## amorphous InGaZnO_x (In/Ga/Zn molar ratio 2/3/1), In atom (neighbours O at 2.07, 2.09 and 2.12 Å; nearest metal Ga at 3.09 Å; 2.63 Å from the defect) with the most spin in its sphere at an O vacancy holding one H (charge 0; as H on metal; the missing O was bonded to 1 In and 2 Ga; nearest metals Ga at 1.8 Å, Ga at 2.0 Å, In at 2.5 Å, In at 2.6 Å and Ga at 3.5 Å)
HSE06 on r2SCAN geometries results
remark: not checked against measurements; a learned potential made the glass; it may ionize in a larger cell; this method's Ga and In couplings were 30 to 70% too small in two measured radicals; the isotropic part lacks core polarization; this form is never the stable one in HSE06
isotropic ¹¹⁵In hyperfine coupling: 5868 MHz
principal ¹¹⁵In hyperfine value (smallest in size): 5804 MHz
principal ¹¹⁵In hyperfine value (middle in size): 5806 MHz
principal ¹¹⁵In hyperfine value (largest in size): 5993 MHz

## amorphous InGaZnO_x (In/Ga/Zn molar ratio 4/2/3), metal with the most spin at an O vacancy holding one H (charge 0; with one electron trapped on metals)
HSE06 on r2SCAN geometries results
remark: not checked against measurements; a learned potential made the glass; this method's Ga and In couplings were 30 to 70% too small in two measured radicals; the isotropic part lacks core polarization; such forms are almost never the stable ones; most sites may ionize in a larger cell; some sites have a separate and much higher structure than the next lower charge's
isotropic ¹¹⁵In hyperfine coupling (mean over 8 sites where that is In): 4129 MHz
isotropic ¹¹⁵In hyperfine coupling (lowest of 8 sites where that is In): 2384 MHz
isotropic ¹¹⁵In hyperfine coupling (highest of 8 sites where that is In): 6876 MHz
scatter (1σ) of the isotropic ¹¹⁵In hyperfine coupling (over 8 sites where that is In): 1702 MHz
isotropic ¹¹⁵In hyperfine coupling (mean over the 3 sites where it's bonded to 3 O): 5121 MHz
isotropic ¹¹⁵In hyperfine coupling (mean over the 3 sites where it's bonded to 4 O): 4053 MHz

## amorphous InGaZnO4 of low density (5.53 g/cm³), In atom (neighbours O at 2.08, 2.16, 2.17, 2.22, 2.27 and 2.30 Å; nearest metal Zn at 3.01 Å; 4.14 Å from the defect) at an O vacancy with one H 2.1 Å away (charge 0; as H on metal; the missing O was bonded to 2 In and 1 Zn; the metals nearest to the vacant site are In at 2.1 Å, In at 2.1 Å, Zn at 2.4 Å, Zn at 3.6 Å and Zn at 3.6 Å)
LAK on r2SCAN geometries results
remark: not checked against measurements; a learned potential made the glass; the structure isn't a minimum in HSE06; it may ionize in a larger cell; the isotropic part lacks core polarization; this form is never the stable one in HSE06
isotropic ¹¹⁵In hyperfine coupling: 134 MHz
principal ¹¹⁵In hyperfine value (smallest in size): 130 MHz
principal ¹¹⁵In hyperfine value (middle in size): 131 MHz
principal ¹¹⁵In hyperfine value (largest in size): 140 MHz

## amorphous In-Ga oxide (In:Ga = 2:1), In atom (neighbours O at 2.06, 2.10, 2.16 and 2.16 Å; nearest metal In at 3.18 Å; 2.01 Å from the defect) at an O vacancy (charge +1; the missing O was bonded to 2 In and 1 Ga; nearest metals In at 2.0 Å, Ga at 2.0 Å, In at 2.0 Å, In at 3.5 Å and In at 3.9 Å)
HSE06 on r2SCAN geometries results
remark: not checked against measurements; a learned potential made the glass; the structure isn't a minimum in HSE06; it may ionize in a larger cell; this method's Ga and In couplings were 30 to 70% too small in two measured radicals; the isotropic part lacks core polarization; this form is never the stable one in HSE06
isotropic ¹¹⁵In hyperfine coupling: 1745 MHz
principal ¹¹⁵In hyperfine value (smallest in size): 1701 MHz
principal ¹¹⁵In hyperfine value (middle in size): 1705 MHz
principal ¹¹⁵In hyperfine value (largest in size): 1827 MHz

## amorphous indium gallium oxide with an atomic In:Ga ratio of 1:2, In atom (neighbours O at 2.09, 2.10, 2.18, 2.26 and 2.27 Å; nearest metal Ga at 3.04 Å; 3.14 Å from the defect) at an O vacancy (charge +1; the missing O was bonded to 3 Ga; nearest metals Ga at 1.6 Å, Ga at 1.8 Å, Ga at 2.1 Å, In at 3.1 Å and Ga at 3.6 Å)
HSE06 on r2SCAN geometries results
remark: not checked against measurements; a learned potential made the glass; it may ionize in a larger cell; this method's Ga and In couplings were 30 to 70% too small in two measured radicals; the isotropic part lacks core polarization; this form is never the stable one in HSE06
isotropic ¹¹⁵In hyperfine coupling: 105 MHz
principal ¹¹⁵In hyperfine value (smallest in size): 103 MHz
principal ¹¹⁵In hyperfine value (middle in size): 103 MHz
principal ¹¹⁵In hyperfine value (largest in size): 110 MHz

## amorphous In-Ga-Zn oxide (In:Ga:Zn = 3:1:2), In atom (neighbours O at 2.13, 2.14 and 2.32 Å; H at 2.38 Å; nearest metal Zn at 2.97 Å; 2.38 Å from the defect) with the most spin in its sphere at an O vacancy holding one H (charge 0; as H on metal; the missing O was bonded to 2 In and 1 Ga; nearest metals Ga at 1.8 Å, In at 2.4 Å, In at 2.5 Å, Ga at 3.1 Å and Zn at 3.2 Å)
DFT-r2SCAN results
remark: not checked against measurements; a learned potential made the glass; it may ionize in a larger cell; this method's Ga and In couplings were 30 to 70% too small in two measured radicals; the isotropic part lacks core polarization; this form is never the stable one in HSE06
isotropic ¹¹⁵In hyperfine coupling: 6821 MHz
principal ¹¹⁵In hyperfine value (smallest in size): 6750 MHz
principal ¹¹⁵In hyperfine value (middle in size): 6754 MHz
principal ¹¹⁵In hyperfine value (largest in size): 6959 MHz

## amorphous InGaZnO_x (In/Ga/Zn molar ratio 4/1/1), In atom (neighbours O at 2.11, 2.12, 2.14, 2.19, 2.24 and 2.38 Å; nearest metal In at 3.13 Å; 4.39 Å from the defect) at an O vacancy with one H 2.0 Å away (charge 0; as H on metal; the missing O was bonded to 3 In and 1 Zn; the metals nearest to the vacant site are In at 1.9 Å, Ga at 1.9 Å, In at 2.5 Å, In at 3.0 Å and Zn at 3.0 Å)
HSE06 on r2SCAN geometries results
remark: not checked against measurements; a learned potential made the glass; the structure isn't a minimum in HSE06; it may ionize in a larger cell; this method's Ga and In couplings were 30 to 70% too small in two measured radicals; the isotropic part lacks core polarization; this form is never the stable one in HSE06
isotropic ¹¹⁵In hyperfine coupling: 34.9 MHz
principal ¹¹⁵In hyperfine value (smallest in size): 34.1 MHz
principal ¹¹⁵In hyperfine value (middle in size): 34.4 MHz
principal ¹¹⁵In hyperfine value (largest in size): 36.2 MHz

## amorphous indium zinc oxide with an atomic In:Zn ratio of 1:5, In atom (neighbours O at 2.12, 2.12, 2.21, 2.22, 2.30 and 2.33 Å; nearest metal Zn at 2.97 Å; 4.78 Å from the defect) at an O vacancy with one H 2.1 Å away (charge 0; as H on metal; the missing O was bonded to 4 Zn; the metals nearest to the vacant site are Zn at 1.9 Å, Zn at 2.0 Å, Zn at 2.1 Å, Zn at 2.4 Å and Zn at 2.7 Å)
HSE06 on r2SCAN geometries results
remark: not checked against measurements; a learned potential made the glass; it may ionize in a larger cell; this method's Ga and In couplings were 30 to 70% too small in two measured radicals; the isotropic part lacks core polarization; this form is never the stable one in HSE06
isotropic ¹¹⁵In hyperfine coupling: 133 MHz
principal ¹¹⁵In hyperfine value (smallest in size): 132 MHz
principal ¹¹⁵In hyperfine value (middle in size): 133 MHz
principal ¹¹⁵In hyperfine value (largest in size): 133 MHz

## amorphous indium zinc oxide with an atomic In:Zn ratio of 2:1, metal with the most spin at an O vacancy holding one H (charge 0; with one electron trapped on metals)
HSE06 on r2SCAN geometries results
remark: not checked against measurements; a learned potential made the glass; this method's Ga and In couplings were 30 to 70% too small in two measured radicals; the isotropic part lacks core polarization; such forms are almost never the stable ones; most sites may ionize in a larger cell; some sites aren't minima in HSE06; some sites ionize in HSE06; some sites have a separate and much higher structure than the next lower charge's
isotropic ¹¹⁵In hyperfine coupling (mean over 11 sites where that is In): 2891 MHz
isotropic ¹¹⁵In hyperfine coupling (lowest of 11 sites where that is In): 1027 MHz
isotropic ¹¹⁵In hyperfine coupling (highest of 11 sites where that is In): 5174 MHz
scatter (1σ) of the isotropic ¹¹⁵In hyperfine coupling (over 11 sites where that is In): 1328 MHz
isotropic ¹¹⁵In hyperfine coupling (mean over the 3 sites where it's bonded to 3 O): 2892 MHz
isotropic ¹¹⁵In hyperfine coupling (mean over the 6 sites where it's bonded to 4 O): 2838 MHz

## amorphous InGaZnO_x (In/Ga/Zn molar ratio 1/3/6), In atom (neighbours O at 2.06, 2.11, 2.16, 2.17 and 2.33 Å; nearest metal Ga at 3.11 Å; 4.69 Å from the defect) at an O vacancy holding one H (charge 0; as H on metal; the missing O was bonded to 2 Ga and 2 Zn; nearest metals Zn at 2.0 Å, Zn at 2.1 Å, Ga at 2.1 Å, Ga at 2.3 Å and Zn at 3.1 Å)
LAK on r2SCAN geometries results
remark: not checked against measurements; a learned potential made the glass; the isotropic part lacks core polarization; this form is never the stable one in HSE06
isotropic ¹¹⁵In hyperfine coupling: 97.0 MHz
principal ¹¹⁵In hyperfine value (smallest in size): 93.0 MHz
principal ¹¹⁵In hyperfine value (middle in size): 93.0 MHz
principal ¹¹⁵In hyperfine value (largest in size): 104 MHz

## amorphous In-Ga-Zn oxide (In:Ga:Zn = 1:1:2), metal with the most spin at an O vacancy holding one H (charge 0; with one electron trapped on metals)
HSE06 on r2SCAN geometries results
remark: not checked against measurements; a learned potential made the glass; this method's Ga and In couplings were 30 to 70% too small in two measured radicals; the isotropic part lacks core polarization; such forms are almost never the stable ones; most sites may ionize in a larger cell
isotropic ¹¹⁵In hyperfine coupling (mean over 12 sites where that is In): 4431 MHz
isotropic ¹¹⁵In hyperfine coupling (lowest of 12 sites where that is In): 2199 MHz
isotropic ¹¹⁵In hyperfine coupling (highest of 12 sites where that is In): 6465 MHz
scatter (1σ) of the isotropic ¹¹⁵In hyperfine coupling (over 12 sites where that is In): 1482 MHz

## amorphous InGaZnO_x (In/Ga/Zn molar ratio 10/1/1), In atom (neighbours O at 2.05, 2.20 and 2.20 Å; nearest metal Zn at 2.90 Å; 2.78 Å from the defect) with the most spin in its sphere at an O vacancy holding one H (charge 0; as H on metal; the missing O was bonded to 3 In and 1 Ga; nearest metals Ga at 1.8 Å, In at 2.3 Å, In at 2.5 Å, In at 2.8 Å and In at 3.5 Å)
LAK on r2SCAN geometries results
remark: not checked against measurements; a learned potential made the glass; it may ionize in a larger cell; the isotropic part lacks core polarization; this form is never the stable one in HSE06
isotropic ¹¹⁵In hyperfine coupling: 7065 MHz
principal ¹¹⁵In hyperfine value (smallest in size): 6966 MHz
principal ¹¹⁵In hyperfine value (middle in size): 6968 MHz
principal ¹¹⁵In hyperfine value (largest in size): 7263 MHz